Calculated properties

Compound & Symmetry & Case & Functional & Remark & Result & expt. \\
\hline
monoclinic ordered Ge$_{1.25}$Si$_{0.75}$C & Pm & - & revTPSS & - & electronic density of states near the Fermi level (within about 0.4 eV) 0.075 states/eV per atom & - \\
trigonal ordered Ta$_{0.375}$Nb$_{0.625}$P & P3m1 & - & LAK & - & electronic density of states near the Fermi level (within about 0.4 eV) 0.209 states/eV per atom & - \\
monoclinic TiMo$_2$SnS$_8$ & C2/m & - & BLYP & - & electronic density of states near the Fermi level (within about 0.4 eV) 0.512 states/eV per atom & - \\
monoclinic NbTi$_5$O$_{12}$ & C2/m & -1.6% biaxial strain in the (001) plane & GFN1-xTB (tight binding) & doubtful: the average over energy may be far from the value at the Fermi level itself, and can even change the other way & electronic density of states near the Fermi level (within about 0.4 eV) 0.301 states/eV per atom & - \\
rhombohedral Sc$_2$Fe$_{17}$C$_3$ & R-3m & +2.4% uniaxial strain along [0001], other dimensions held & revPBE & - & electronic density of states near the Fermi level (within about 0.4 eV) 0.986 states/eV per atom; spin polarization near E$_F$ -9.26 %; largest single-site spin moment (m$_{max}$) 2.395 Bohr magnetons & - \\
monoclinic HfZrTi$_4$N$_6$ & C2 & +2.25% shear strain between [001] and [010] & rev-vdW-DF2 & - & electronic density of states near the Fermi level (within about 0.4 eV) 0.410 states/eV per atom & - \\
monoclinic ordered Zr$_{0.25}$Ti$_{0.75}$Si & Cc & - & AM05 & - & electronic density of states near the Fermi level (within about 0.4 eV) 0.405 states/eV per atom & - \\
AlB2As3 & P-3m1 & - & r²SCAN+D4 & - & electronic density of states near the Fermi level (within about 0.4 eV) 0.326 states/eV per atom & - \\
tetragonal Hf$_2$NbTiO$_8$ & P-42m & - & DFT-PBE & doubtful: the run may have ended in a false, metastable or unconverged electronic or spin state & electronic density of states near the Fermi level (within about 0.4 eV) 0.339 states/eV per atom; largest single-site spin moment (m$_{max}$) 0.000 Bohr magnetons & - \\
orthorhombic HfSi & Cmcm & - & revTPSS & - & electronic density of states near the Fermi level (within about 0.4 eV) 0.370 states/eV per atom & - \\
monoclinic RuCoNi$_2$Ge$_4$ & Pm & +3% biaxial strain in the (001) plane & DFT-PBEsol & - & electronic density of states near the Fermi level (within about 0.4 eV) 0.473 states/eV per atom; energy relative to the unstrained structure 20.87 meV atom⁻¹; average in-plane normal stress (+ tensile, − compressive) 7.777 GPa & - \\
PdCo & R-3m & -2.25% biaxial strain in the (0001) plane, other dimensions held & AM05 & not the ground state & electronic density of states near the Fermi level (within about 0.4 eV) 1.438 states/eV per atom; largest single-site spin moment (m$_{max}$) 1.873 Bohr magnetons & unstrained PdCo (phase not stated): ordered moment 2 μB (for Co, neutron diffraction) \\